When an ordered monolayer of the phosphonic acid C6H6F9O3P (R-PO(OH)2 → RPO3H* + ½ H2, R = 1H,1H,2H,2H-perfluorohexyl) on bare Ag(111) (3.47 molecules per nm², 1 per cell) is calculated with rev-vdW-DF2 (remark: this kind of calculation missed its lab check), the monolayer thickness (top atom of the uncoated surface to top atom of the molecules, excluding H) is 10.7 Å. When the gas-phase ligand exchange RhHCl2 + SiH4 → RhH2Cl + SiH3Cl is calculated with r2SCAN-D4//ωB97X-D3(BJ) (remark: not checked against measurements), the enthalpy of activation at 298 K (triplet pathway, from separated reactants) is 47.8 kJ/mol. We ran optB88-vdW//rev-vdW-DF2 on the Si$_3$H$_8$* + F* → SiH$_3$SiH$_2$SiH$_2$* + HF* step on Si-terminated TiSi$_2$(111) in the C54 structure at 13.2 nm⁻² F precoverage (surface cell area 1.36 nm²) (remark: the same calculation in rev-vdW-DF2 missed its lab check on clean surfaces' barriers; the surface itself rearranges; the layer rearranges into a lower form than its reference; it may split as it lands; the layer has a lower arrangement that the search missed; the barrier may be too high, as the path starts above the reactants' lowest state; the search may have missed a lower arrangement of the layer; may include a further rebuilding of the surface; the layer is metastable) and found that its barrier height from the separately adsorbed reactants is 2.72 eV. When an O vacancy in the interface region of SiO$_2$ on relaxed Si$_{0.5}$Ge$_{0.5}$(001) (in a-SiO$_2$, 3.1 Å from interface 1, site bonded to 2 Si, E$_F$ at the Si$_{0.5}$Ge$_{0.5}$ VBM, referenced to molecular O$_2$) is calculated with HISS (remark: one site in one model; not checked against measurements), the defect formation energy in charge state +1 is 8.55 eV and the defect formation energy in charge state 0 is 6.03 eV.